First-principles data

AlYN2 in P3m1, #156 by MACE-MPA-0 (machine-learned potential) (remark: without LO-TO splitting) -> highest phonon wavenumber at q = 0 (without LO–TO splitting) 671 1/cm